Calculated properties

## indium on the aluminum site near the interface of a-Al2O3 on a-InGaZnO4, 0.4 Å into the amorphous Al2O3 from interface 2, at a site bonded to 4 O
TASK results
remark: one site in one model; shallow levels aren't counted
stable charge state q for any E_F in the a-InGaZnO4 gap: 0.00 e